Computed values

Formula  Functional  Result
ZrB$_2$(10-11) (P6/mmm)/B$_6$O(10-11) (R-3m) interface  r2SCAN+rVV10  shortest distance across 1.87 Å; interface dipole -1.02 eV
Pm-3m MgAg(110) on P63/mmc GaSe(0001)  r2SCAN+rVV10  shortest distance across 2.84 Å; interface dipole 0.31 eV
Ti$_2$AlN(0001) (P6$_3$/mmc)/ZnGeO$_3$(0001) (R-3) interface  r2SCAN+rVV10  shortest distance across 2.34 Å; interface dipole 2.04 eV
SrTl(100) (Pm-3m)/As$_2$Se$_3$(010) (P2$_1$/c) interface  r2SCAN+rVV10  shortest distance across 2.80 Å; interface dipole -1.70 eV
SrSn(010) (Cmcm)/GaAs(110) (F-43m) interface  r2SCAN+rVV10  shortest distance across 3.08 Å; interface dipole -2.19 eV
ScSe(100) (Fm-3m)/CdSe(10-10) (P6$_3$mc) interface  r2SCAN+rVV10  shortest distance across 2.81 Å; interface dipole -0.87 eV
FePd(101) (P4/mmm)/Ag$_4$SiO$_4$(110) (P4$_2$/n) interface  r2SCAN+rVV10  shortest distance across 2.05 Å; interface dipole 0.75 eV
Ni$_2$Si(001) (Pnma)/BaBiO$_3$(111) (C2/m) interface  r2SCAN+rVV10  shortest distance across 1.62 Å; interface dipole 0.44 eV
ScB$_{12}$(110) (Fm-3m)/Th$_3$Sb$_4$(110) (I-43d) interface  r2SCAN+rVV10  shortest distance across 2.26 Å; interface dipole 0.12 eV
WC(10-11) (P-6m2)/CaCd$_2$As$_2$(0001) (P-3m1) interface  r2SCAN+rVV10  shortest distance across 2.55 Å; interface dipole 0.68 eV
TiAl(001) (P4/mmm)/CrN(100) (Fm-3m) interface  r2SCAN+rVV10  shortest distance across 2.03 Å; interface dipole 1.06 eV
YSi$_2$(001) (I4$_1$/amd)/SiC(100) (F-43m) interface  r2SCAN+rVV10  shortest distance across 1.87 Å